Simulation summary

- Si(100)-p(2×2) + 8.5 Br/nm², adsorbed on the bare buckled-dimer surface, 1.18 nm² cell: r2SCAN+rVV10 (remark: a rebuilt layer, which a real surface needn't reach; this method missed its lab check on level shifts) vacuum-referenced VBM of the slab's upper half -6.03 eV, LUMO energy of the top half of the slab with respect to the vacuum level -4.95 eV
- initially bare wurtzite ZnO(10-10) in which 8.9 O per nm² have been substituted by S, 1.34 nm² cell: HSE06//r2SCAN+rVV10 (remark: a rebuilt layer, which a real surface needn't reach) vacuum-referenced VBM of the slab's upper half -6.86 eV, LUMO energy of the top half of the slab with respect to the vacuum level -3.76 eV
- initially clean monoclinic HfO2(-111) with 3.1 O atoms per nm² replaced by S, 1.31 nm² cell: r2SCAN+rVV10 vacuum-referenced VBM of the slab's upper half -6.26 eV, LUMO energy of the top half of the slab with respect to the vacuum level -3.38 eV
- AlN(10-10), with one NH2 on each top Al and one H on each top N, after adsorbing 4.3 HF per nm², 0.93 nm² cell: HSE06//r2SCAN+rVV10 vacuum-referenced VBM of the slab's upper half -5.83 eV, LUMO energy of the top half of the slab with respect to the vacuum level -0.79 eV
- NH2/NH-bearing a-Si3N4 + 5.2 HCl(ads)/nm² in a rearranged geometry, 1.16 nm² cell: r2SCAN+rVV10 (remark: a rebuilt layer, which a real surface needn't reach; one patch of a glass that a learned potential made) vacuum-referenced VBM of the slab's upper half -5.65 eV, LUMO energy of the top half of the slab with respect to the vacuum level -1.35 eV
- HBr/SiO2(0001) (α-quartz, 2.8 molecules nm⁻² adsorbed on the clean siloxane-bridged surface), 1.44 nm² cell: r2SCAN+rVV10 (remark: a rebuilt layer, which a real surface needn't reach) vacuum-referenced VBM of the slab's upper half -7.91 eV, LUMO energy of the top half of the slab with respect to the vacuum level -2.14 eV
- initially bare amorphous InGaZnO4 slab with 3.4 O/nm² removed and 2 Br added in place of each, 1.16 nm² cell: r2SCAN+rVV10 (remark: a rebuilt layer, which a real surface needn't reach; one patch of a glass that a learned potential made) vacuum-referenced VBM of the slab's upper half -7.18 eV, LUMO energy of the top half of the slab with respect to the vacuum level -5.40 eV
- fluorine-covered rutile SnO2(110) carrying 4.7 terminally bound and 4.7 bridge-bonded F per nm², onto which 4.7 HF per nm² have been adsorbed, 1.29 nm² cell: HSE06//r2SCAN+rVV10 (remark: a rebuilt layer, which a real surface needn't reach; sensitive to the slab's thickness) vacuum-referenced VBM of the slab's upper half -10.42 eV, LUMO energy of the top half of the slab with respect to the vacuum level -7.29 eV
- initially bare Si0.5Ge0.5(100), with buckled dimers (p(2×2)), after adsorbing 4.9 HF per nm², 1.23 nm² cell: HSE06//r2SCAN+rVV10 (remark: a rebuilt layer, which a real surface needn't reach; one random arrangement of the alloy; r2SCAN+rVV10 missed its lab check on level shifts) vacuum-referenced VBM of the slab's upper half -6.07 eV, LUMO energy of the top half of the slab with respect to the vacuum level -4.11 eV
- β-Ga2O3 (010) facet (fluorinated, rearranged, F in terminal and bridging positions) after an areal HF uptake of 4.4 nm⁻², 1.37 nm² cell: r2SCAN+rVV10 (remark: a rebuilt layer, which a real surface needn't reach) vacuum-referenced VBM of the slab's upper half -8.21 eV, LUMO energy of the top half of the slab with respect to the vacuum level -4.81 eV
- GaN(0001) with 75% of the surface Ga atoms terminated by OH and 25% by H2O, after replacement of 1.0 OH/nm² with Br, 1.05 nm² cell: HSE06//r2SCAN+rVV10 (remark: the polar slab has an unscreened field; the starting surface has a lower form) vacuum-referenced VBM of the slab's upper half -7.25 eV, LUMO energy of the top half of the slab with respect to the vacuum level -3.04 eV
- anatase TiO2(001) with 4.7 terminal OH nm⁻², after Cl substitution of 4.7 OH nm⁻², 1.28 nm² cell: r2SCAN+rVV10 vacuum-referenced VBM of the slab's upper half -7.91 eV, LUMO energy of the top half of the slab with respect to the vacuum level -5.93 eV
- InP (110) surface, bare before adsorption, with 2.7 × 10¹⁴ Cl atoms/cm² adsorbed, 1.47 nm² cell: HSE06//r2SCAN+rVV10 (remark: a rebuilt layer, which a real surface needn't reach; r2SCAN+rVV10 missed its lab check on level shifts) vacuum-referenced VBM of the slab's upper half -6.42 eV, LUMO energy of the top half of the slab with respect to the vacuum level -4.50 eV
- fluorinated bixbyite In2O3(111), 3.4 bridging F nm⁻², after 0.6 O nm⁻² were each replaced by 2 F, 1.78 nm² cell: r2SCAN+rVV10 vacuum-referenced VBM of the slab's upper half -7.30 eV, LUMO energy of the top half of the slab with respect to the vacuum level -5.51 eV
- initially bare amorphous Al2O3, after adsorbing 14.4 HCl per nm², 1.11 nm² cell: r2SCAN+rVV10 (remark: a rebuilt layer, which a real surface needn't reach; one patch of a glass that a learned potential made) vacuum-referenced VBM of the slab's upper half -7.82 eV, LUMO energy of the top half of the slab with respect to the vacuum level -3.17 eV